Computed values

1. Mg8B5N10I (Imma), Si at the B position, site 8h at 0 0.04 0.65: r2SCAN with HSE06 band edges ZPL energy for hole capture by the 0 charge state 2.26 eV, dFC (hole capture, initial charge state 0) 1.36 eV, mean phonon energy ħω for hole capture at q = 0 48 meV, classical activation energy for non-radiative capture of a hole by the defect with charge 0 0.15 eV, emission peak energy for radiative hole capture in charge state 0 0.90 eV, luminescence band width at 300 K for capture of a hole by the defect with charge 0 0.71 eV
2. ordered In0.75Ga0.25P (P-43m), O at the P position: r2SCAN with HSE06 band edges ZPL energy for hole capture by the 0 charge state 1.20 eV, dFC (hole capture, initial charge state 0) 0.24 eV, mean phonon energy ħω for hole capture at q = 0 28 meV, lower bound on the HR factor for hole capture at charge 0 8.4, classical activation energy for non-radiative capture of a hole by the defect with charge 0 0.97 eV, emission peak energy for radiative hole capture in charge state 0 0.96 eV
3. Zn4V2O9 (P21), Zn antisite on the vanadium site, site 2a at 0.14 0.17 0.0: r2SCAN with HSE06 band edges 0–0 transition energy for electron capture starting from charge state -2 2.15 eV, dFC (electron capture, initial charge state -2) 0.72 eV, mean phonon energy ħω for electron capture at q = -2 51 meV, lower bound on the Huang–Rhys factor S for electron capture in charge state -2 14.1, classical electron capture barrier for charge state -2 0.70 eV, luminescence band maximum for radiative capture of an electron by the defect with charge -2 1.43 eV
4. CaV2O6 (C2/m), interstitial Ca: r2SCAN with HSE06 band edges (remark: further charges may be stable) ZPL energy for hole capture by the +1 charge state 3.19 eV, dFC (hole capture, initial charge state +1) 0.43 eV, mean phonon energy ħω for hole capture at q = +1 84 meV, lower bound on the HR factor for hole capture at charge +1 5.2, classical activation energy for non-radiative capture of a hole by the defect with charge +1 4.37 eV, emission peak energy for radiative hole capture in charge state +1 2.76 eV